1. C$_2$TaV [R3m]: DFT-PBEsol Debye temperature derived from elastic moduli 418.9 K
2. Al$_2$NiRu [P4/mmm]: DFT-PBE D(E) averaged from about 0.2 eV below to about 0.2 eV above E$_F$ 0.351 states/eV per atom, average v$_F$ 5.281 10⁵ m/s, G$_{Hill}$ 100.4 GPa, polycrystalline Young's modulus (Hill) 253.4 GPa, elastic stiffness c11 280.4 GPa, elastic stiffness c12 130.5 GPa